Calculated properties

1. MgCa2Ba [#12], lanthanum substitutional on barium, 1-in-8 replacement: PBEsol density of states within about 0.4 eV of the Fermi level 1.136 states/eV per atom